r2SCAN with HSE06 band edges predicts that S vacancy in 4H-ZnS (P63mc) (site 2b at 1/3 2/3 0.44) has an E_ZPL (hole capture, initial charge +1) of 1.99 eV, a lattice relaxation energy for hole capture by the +1 charge state of 1.19 eV, an average phonon energy ⟨ħω⟩ for hole trapping at a defect of charge +1 of 17 meV, a lower-bound Huang-Rhys factor for capture of a hole by the defect with charge +1 of 71.5, a classical energy barrier for hole capture by multiphonon emission at charge +1 of 0.14 eV and a peak photon energy emitted if hole capture by the +1 charge state is radiative of 0.81 eV. HSE06 predicts that a S-site vacancy in Mo1 S4 W1 (Cmm2, #35) (at (0, 0.12, 0.33) on a 4e lattice site) has a (−/0) defect level above the top of the valence band of 0.85 eV and a (−/0) defect level below the bottom of the conduction band of 0.68 eV. r2SCAN with HSE06 band edges gives F on S's site in Cu2ZnSiS4 (Pmn21) (site 2a at 0 0.36 0.87, in the growth that favours it most) a defect formation energy E^f for a mid-gap Fermi level of 1.87 eV. HSE06 predicts that interstitial Ag in La3AgO6 (P2/m) (remark: further charges may be stable) has a (2+/3+) defect level above the top of the valence band of 0.60 eV, a (2+/3+) defect level below the bottom of the conduction band of 1.87 eV, a (+/2+) defect level above the top of the valence band of 1.07 eV, a (+/2+) defect level below the bottom of the conduction band of 1.40 eV, a (−/+) defect level above the top of the valence band of 1.52 eV and a (−/+) defect level below the bottom of the conduction band of 0.95 eV. HSE06 predicts that an O-site vacancy in Bi2 O9 Sr4 (P2_1/c, #14) (at (0.09, 0.21, 0.55) on a 4e lattice site) (remark: further charges may be stable) has a (0/2+) defect level above the top of the valence band of 1.66 eV and a (0/2+) defect level below the bottom of the conduction band of 0.70 eV. r2SCAN gives the (101) surface of Zr9Pt11 (I4/m) (ending in half a plane of Pt over Pt and Zr) an outward displacement of the outermost Pt atoms relative to the slab centre of -0.80 Å. r2SCAN gives C on Si's site next to Pt on Si's site in diamond cubic Si (Fd-3m) an Eb (C_Si^{×} + Pt_Si^{×} ⇌ (C_Si–Pt_Si)^{×}, positive if bound) of 0.61 eV and an Eb (C_Si^{×} + Pt_Si′ ⇌ (C_Si–Pt_Si)′, positive if bound) of 0.52 eV. r2SCAN+rVV10 with HSE06 band edges gives Co on Ga's site in Ga2TeS2 (Cc) (site 4a at 0 0.07 0, in the growth that favours it most) a formation energy in the +2 charge state with the Fermi level at the valence band maximum of 1.35 eV, a formation energy in the +1 charge state with the Fermi level at the valence band maximum of 1.07 eV, a formation energy in the 0 charge state with the Fermi level at the valence band maximum of 1.20 eV, a formation energy in the -1 charge state with the Fermi level at the valence band maximum of 1.95 eV, a formation energy in the -2 charge state with the Fermi level at the valence band maximum of 4.27 eV and a formation energy in the -3 charge state with the Fermi level at the valence band maximum of 7.15 eV. r2SCAN gives a pair made of a substitutional B impurity at the Si site and a substitutional N impurity at the C site in 3C-carborundum an Eb (B_Si′ + N_C^{•} ⇌ (B_Si–N_C)^{×}, positive if bound) of 0.89 eV. r2SCAN+rVV10 with HSE06 band edges predicts that Nb on Ti's site in Ba3TiS5 (I4/mcm) (remark: further charges may be stable) has an unpaired-electron count n_unp at a net charge of +1 of 0.00 and an unpaired-electron count n_unp at a net charge of 0 of 1. r2SCAN gives the (10-10) surface of Li3HoSb2 (P-3m1) (ending in Li (out of LiSb) over Sb (out of LiSb) and LiHo) a tensile surface stress τ averaged over in-plane directions of 0.7 N/m. HSE06 gives a (0 1 0) slab of bismuth indate (BiInO3) (Pnma, #62) (a half-occupied layer of BiO termination above O, from the bulk band edges) a VBM depth below vacuum of 5.5 eV. r2SCAN+rVV10 gives the (010) surface of Cs3Au2Br11 (P21/c) (ending in Br over half a plane of Br, Br, Cs, Br, Br, Au, half a plane of Br and Cs) an outward displacement of the outermost Br atoms relative to the slab centre of -0.11 Å. HSE06 predicts that a (2 0 1) slab of La5 N1 O2 S4 (C2/m, #12) (S termination above N, from the bulk band edges) has an electron affinity (EA) of 2.9 eV. HSE06 predicts that the random-alloy phase of Ge0.5Sn0.5S (Pnma, #62) has a calculated band gap of 1.5 eV. r2SCAN predicts that Si at infinite dilution in NaCl-type scandium monoselenide (remark: it replaces Se; with a chemical potential of -3.57 eV for the replaced atom) has a ΔH_sol (elemental solute reference) of -2.34 eV. r2SCAN with HSE06 band edges predicts that Cu on Mg's site in Li4Ca2MgSi2N6 (C2/m) has a (0/+) defect level above the top of the valence band of 1.19 eV, a (0/+) defect level below the bottom of the conduction band of 3.40 eV, a (−/0) defect level above the top of the valence band of 2.49 eV and a (−/0) defect level below the bottom of the conduction band of 2.10 eV. HSE06 predicts that a (1 0 1) slab of B1 Mn1 O4 Sr1 (Pnma, #62) (O (out of SrO3) termination above B, SrO2 (out of SrO3) and Sr, from the bulk band edges) has an electron affinity (EA) of 1.8 eV. HSE06 predicts that a (1 0 1) slab of C5H10N7NaO2 (P-1, #2) (H (out of NaH) termination above O (out of H2O), 2 H (out of H2O), N, CN, Na (out of NaH) and N, from the bulk band edges) has an electron affinity (EA) of 0.7 eV. r2SCAN+rVV10 predicts that a (1 1 0) slab of sulvanite-type copper vanadium telluride (P-43m, #215) (a half-occupied layer of Cu2Te2 termination above CuVTe2, from the bulk band edges) has a VBM depth below vacuum of 4.5 eV. HSE06 predicts that a (0 2 1) slab of C2H4LiO5P (P2_1/c, #14) (a half-occupied layer of H termination above LiO, from the bulk band edges) has an electron affinity (EA) of 1.1 eV. HSE06 predicts that F on S's site in BiAl2S4 (P4/nnc) (remark: further charges may be stable) has a (−/+) defect level above the top of the valence band of 2.35 eV and a (−/+) defect level below the bottom of the conduction band of 1.03 eV. HSE06 predicts that a random alloy of Cu1.5Ag1.5PSe4 (Pmn21) has a calculated band gap of 1.2 eV. r2SCAN predicts that a (0 0 1) slab of Ba3 P6 Si4 (P2_1/m, #11) (2 P termination above Ba) has a calculated surface band gap of 0.69 eV.